Within rVV10, NbMo3S7Se (P3m1) is found to have an elastic constant C33 of 58.03 GPa, an elastic constant C44 of 10.87 GPa and a Poisson's ratio (Hill average) of 0.265.
Within AM05, RbLiHgTe2 (I-4m2) (fixed CsLiHgTe2 cell) is found to have an elastic constant C33 of 26.78 GPa, an elastic constant C44 of 4.96 GPa, a Poisson's ratio (Hill average) of 0.294, a longitudinal speed of sound in a polycrystal of 2.195 km/s, a transverse speed of sound in a polycrystal of 1.185 km/s and an elastic Debye temperature of 122.4 K.
Mg2PdAl (P6_3/mmc) was studied in PBEsol, where its elastic constant C33 equals 124.2 GPa, its elastic constant C44 equals 46.94 GPa, its Poisson's ratio (Hill average) equals 0.264, its longitudinal speed of sound in a polycrystal equals 5.786 km/s, its transverse speed of sound in a polycrystal equals 3.275 km/s and its elastic Debye temperature equals 415.2 K.
NbTiN (P4/nmm) (fixed NbCrN cell) was studied in r2SCAN (remark: doubtful), where its elastic constant C33 equals 127.3 GPa.
CaAuAg3 (I4mm) (fixed CaAuCd3 cell) was studied in PBEsol, where its elastic constant C33 equals 73.33 GPa, its elastic constant C44 equals 15.75 GPa, its Poisson's ratio (Hill average) equals 0.337, its longitudinal speed of sound in a polycrystal equals 2.696 km/s, its transverse speed of sound in a polycrystal equals 1.338 km/s and its elastic Debye temperature equals 156.7 K.
Within HSE06, Ru2NiPdSi2 (P4/mmm) is found to have an elastic constant C33 of 329.3 GPa, an elastic constant C44 of 85.03 GPa, a Poisson's ratio (Hill average) of 0.325, a longitudinal speed of sound in a polycrystal of 5.902 km/s, a transverse speed of sound in a polycrystal of 3.008 km/s and an elastic Debye temperature of 430.6 K.
Within PBEsol, Sr6IrO (P-31m) is found to have an elastic constant C33 of 59.97 GPa, an elastic constant C44 of 5.07 GPa, a Poisson's ratio (Hill average) of 0.321, a longitudinal speed of sound in a polycrystal of 2.642 km/s, a transverse speed of sound in a polycrystal of 1.356 km/s and an elastic Debye temperature of 134.2 K.
NbTaGe (I4/mmm) was studied in PBEsol, where its elastic constant C33 equals 374.7 GPa, its elastic constant C44 equals 38.84 GPa and its Poisson's ratio (Hill average) equals 0.388.